Task: estimate the PBEsol result for W diffusion along the Σ3(111)[1-10] symmetric tilt GB in fcc Rh (remark: the same calculation in r2SCAN missed its lab check).
Answer: segregation energy from its most stable site in bulk Rh (negative if bound) -0.07 eV